Calculated properties

compound & system & functional & remark & core-level Sb 3d5/2 binding energy (from the vacuum level of the adsorbate-free surface, calibrated to one measured line) [eV] \\
\hline
α-cristobalite SiO2(101) with 4.9 single silanols per nm² & Sb atom (in C2H6OSSb; bonded to O and S, and to O of the surface) of the adsorbed product of the step O-Sb(OEt)2* + H2S → O-Sb(OEt)(SH)* + EtOH (earlier: Sb(OEt)3 binds at O-H and loses OEt as EtOH), coverage 0.61 per nm² & r²SCAN ΔSCF on r²SCAN+rVV10 geometries & its lab check passed, but had no case like this; its calibration, in a metal, may not carry over; the product may have lower forms; less sure, as electrons probably drifted into a level that the hole pulls down & 536.21 \\